Calculated properties

| formula | symmetry | case | functional | remark | result | experiment |
|---|---|---|---|---|---|---|
| ZnTiN2 | I-42d | - | PBEsol+DMFT | - | largest persistent d-electron local moment in the paramagnet 0.026 μB; max. instantaneous d moment 1.337 μB | - |
| Ag2ZnSiSSe3 | Cm, No. 8 | under biaxial strain of -1.6% in the (100) plane | r2SCAN+D3(BJ) | - | calculated E_g (direct) 1.242 eV | - |
| Hg4SSe2Te | P4/mmm, No. 123 | - | PET-OMat-S (machine-learned potential) | - | elastic stiffness constant C44 16.33 GPa; Hill-averaged Poisson ratio 0.335; longitudinal sound speed in the polycrystalline material 2.783 km/s; S-wave velocity of the polycrystalline material 1.387 km/s; Θ_D (elastic) 157.8 K | - |
| In7P2As3Sb2 | R3m, No. 160 | - | TM | doubtful: it includes the strain energy of another functional's geometry | ΔH_f -0.09 eV per atom | - |
| orthorhombic CsPbBr3 | - | -0.8% axial strain in the [001] direction | DFT (r2SCAN) | - | a-axis lattice constant 9.886 Å; lattice constant b 4.618 Å; unit-cell parameter c 16.81 Å; crystallographic density D_x 5.020 g/cm3; mean nearest-neighbour distance 3.115 Å; minimum first-shell coordination distance d_min of Br 2.862 Å | CsPbBr3 (perovskite, Pnma): a = 5.874 Å (on the paper's own axes); unstrained CsPbBr3 (orthorhombic, Pnma): density 4.87 g/cm³ (300 K) |
| AgCu3Al2 | Cmmm, No. 65 | - | DFT (r2SCAN) | - | ΔH_f -0.12 eV per atom | - |
| BaBi2O6 | P-31m, No. 162 | - | DFT-PBEsol | - | K_0 75 GPa | - |
| Ba2CdCaSe4 | P2/m, No. 10 | - | DFT-PBEsol | - | hole effective mass m_h* harmonically averaged over directions 0.392 m_e; polycrystalline shear modulus in the Voigt-Reuss-Hill approximation 20.94 GPa; Young's modulus (Voigt–Reuss–Hill average) 54.82 GPa; Hill-averaged Poisson ratio 0.309; longitudinal sound speed in the polycrystalline material 3.777 km/s | - |
| ordered Mg0.75Zn0.25O | P-43m, No. 215 | pressure: 8 GPa | DFT (r2SCAN) | - | calculated E_g (direct) 3.612 eV | - |
| ScTaN2O | Pmc21, No. 26 | - | hybrid DFT (HSE06) | - | calculated E_g (direct) 3.041 eV; hole effective mass m_h* harmonically averaged over directions 0.656 m_e | - |
| SiCO2Cl | C2/m | - | DFT (r2SCAN) | - | crystallographic density D_x 1.756 g/cm3; mean nearest-neighbour distance 1.562 Å; a-axis lattice constant 6.113 Å; lattice constant b 7.021 Å; unit-cell parameter c 9.585 Å; β angle of the conventional unit cell 98.58 deg | - |
| Zr2PdBi3 | P-4m2, No. 115 | - | DFT-PBEsol | - | lowest optical-branch frequency at the BZ center (negative for an imaginary mode) 50.85 cm-1 | - |
| GeSi2 | I-4m2, No. 119 | under biaxial strain of -1% in the (001) plane | DFT (LDA) | - | volume 20.4 Å3/atom | - |
| Ga2B2N3Sb | R3m, No. 160 | - | HSEsol | - | DOS within ~0.2 eV of E_F 0.103 states/eV per atom | - |
| SrS3 | P-421m, No. 113 | - | DFT-PBEsol | - | low-frequency dielectric constant 14.2 | - |
| CaHfPt2Sn | I-4m2, No. 119 | same cell size and shape as CaTiPt2Sn | DFT (r2SCAN) | - | lowest optical-branch frequency at the BZ center (negative for an imaginary mode) 86.94 cm-1 | - |
| ordered Hg0.25Cd0.75S | R3m, No. 160 | - | DFT-PBEsol | - | volume 24.9 Å3/atom | - |
| Au2In | I4/mmm, No. 139 | - | DFT-PBEsol | - | Θ_D (elastic) 141.4 K | - |
| wurtzite BeO | P63mc | - | DFT (r2SCAN) | - | K_0 221 GPa | bulk modulus 220 GPa |
| Sn3TeSe5 | R3 | +1.5% biaxial strain in the (0001) plane, other dimensions held | rVV10 | - | E_strained − E_unstrained 3.936 meV atom⁻¹; average in-plane normal stress (+ tensile, − compressive) 1.471 GPa | - |
| Ca4Bi6O13 | Amm2, No. 38 | - | DFT-PBEsol | - | low-frequency dielectric constant 24.5 | - |
| SrAlSiO4F | C2/c, No. 15 | - | DFT (r2SCAN) | - | conduction-band effective mass 0.44 m_e | - |
| K2InCl5 | C2, No. 5 | - | CAM-B3LYP+SOC | - | K_0 9 GPa | - |
| Ba2Rh | P-3m1, No. 164 | same cell size and shape as Ba2Au | DFT (LDA) | - | DOS within ~0.2 eV of E_F 0.749 states/eV per atom; mean Fermi speed 4.050 10⁵ m/s | - |
| Hf2NiS4 | Cm, No. 8 | - | AM05+U | - | volume 18.0 Å3/atom | - |
| SrCa3Ge4 | Cm | -2% uniaxial strain along [100] | DFT (r2SCAN) | - | distance from Ge to its farthest first-shell neighbor 2.618 Å; average Poisson strain 0.428 % | - |
| KAgGeCl6 | F-43m | - | vdW-DF | - | volume 25.8 Å3/atom | - |
| Ni2AuSn | Cmcm | - | DFT-PBEsol | - | ΔH_f -0.15 eV per atom | - |
| GaAl2BN4 | I-4, No. 82 | - | DFT (r2SCAN) | - | calculated VBM–CBM gap 3.68 eV | - |
| Be3ZnS2Se2 | R3m, No. 160 | -4.5% (0001) biaxial strain, out-of-plane dimension fixed | PET-OMAD-S (machine-learned potential) | - | E_strained − E_unstrained 43.52 meV atom⁻¹; average in-plane normal stress (+ tensile, − compressive) -10.03 GPa | - |
| Y2Rh3Ge | R-3m | - | HSE12 | - | calculated VBM–CBM gap 0.00 eV | - |
| Cs2NaHgF6 | Fm-3m, No. 225 | pressure: 4 GPa | SevenNet-l3i5 (machine-learned potential) | without LO-TO splitting | highest phonon wavenumber at q = 0 (without LO–TO splitting) 460 cm-1 | - |